We ran HSE06 on intermetallic NiPtBi3 (space group P2_1/m) (pressure: 6 GPa) and found that its electronic density of states near the Fermi level (within about 0.2 eV) is 0.358 states/eV per atom. We ran PET-OMat-S (machine-learned potential) on intermetallic Co2Cu3 (space group R-3m) (remark: without LO-TO splitting) and found that its highest Γ-point phonon frequency is 294 1/cm. We ran mTASK on intermetallic Co4Ru5 (space group I4/mmm) and found that its electronic density of states near the Fermi level (within about 0.2 eV) is 1.130 states/eV per atom. When intermetallic HfZr2Co9 (space group R-3m) ((0001) in-plane biaxial strain of +2%) is calculated with PBEsol, the volume is 12.8 Å3/atom.